Computed values

formula; case; functional; remark; result
In-Ga-Zn oxide (amorphous, 1:2:1 metal atomic ratio); "O atom (bonded to 1 In, 1 Ga and 2 Zn; 3.44 Å from the defect) at interstitial H (charge +1; as a hydroxyl; nearest metals Ga at 2.4 Å, Ga at 2.4 Å, Ga at 2.7 Å, Ga at 2.8 Å and Ga at 3.2 Å)"; DFT (r2SCAN); "not checked against measurements; a learned potential made the glass; includes a lasting rearrangement of the glass; without the cell's charged background, about 0.2 eV higher per unit of positive charge; with the core hole its sign may differ"; "initial-state O 1s binding-energy shift (relative to its element's mean in the defect-free film) -0.04 eV; initial-state O 1s binding-energy shift (relative to the same atom without the defect) -0.17 eV"
a-InGaZnO4 (low density, 5.53 g/cc); "Ga atom (neighbours O at 1.86, 1.91, 2.02 and 2.05 Å; H at 1.72 Å; nearest metal Zn at 2.63 Å; 1.72 Å from the defect) at an O vacancy holding one H (charge +1; as H on metal; the missing O was bonded to 1 Ga and 3 Zn; nearest metals Ga at 1.9 Å, Zn at 2.1 Å, Zn at 2.7 Å, Zn at 3.3 Å and Zn at 3.4 Å)"; HSE06 on r2SCAN geometries; "such values missed their lab check; a learned potential made the glass"; "quadrupole coupling C_Q of ⁷¹Ga -21.2 MHz; field-gradient asymmetry η 0.38"